First-principles data

ZnSnN2 (space group R3m), on the lattice of ZnGeN2; DFT-PBEsol (remark: without LO-TO splitting); ω_max(Γ) 728 cm-1
ordered Ta0.6Nb0.4N (space group Amm2, No. 38), -0.5% biaxial strain in the (001) plane; DFT-PBEsol; volume per atom 10.6 Å³/atom
MoRe (space group P3m1, No. 156); PET-OMAD-S (machine-learned potential); volume per atom 15.1 Å³/atom
cubic SrZrO3, at 5 GPa; PET-OMat-S (machine-learned potential); minimum optical phonon frequency ω_min at the Γ point (imaginary modes negative) -57.48 cm-1
HfSnO4 (space group P-4m2, No. 115); HSEsol; calculated energy gap 3.05 eV
ordered W0.5Mo0.5N (space group Pmm2, No. 25), +1% biaxial strain in the (010) plane; revTPSS; DOS within ~0.2 eV of EF 0.529 states/eV per atom; avg. Fermi velocity vF 5.465 10⁵ m/s; strain energy 3.743 meV atom⁻¹; average in-plane normal stress (+ tensile, − compressive) 5.987 GPa
RuCoSi4 (space group R-3m, No. 166); MACE-MPA-0 (machine-learned potential) (remark: doubtful: it relaxed to a cell whose proportions differ from the given one's by over 8%); second-order elastic constant C11 197.9 GPa; second-order elastic constant C12 142.5 GPa; second-order elastic constant C13 149.4 GPa; second-order elastic constant C33 218.6 GPa; second-order elastic constant C44 30.06 GPa
In2GaNAs2 (space group P3m1, No. 156), at 4.5 GPa; DFT-PBE; volume per atom 21.8 Å³/atom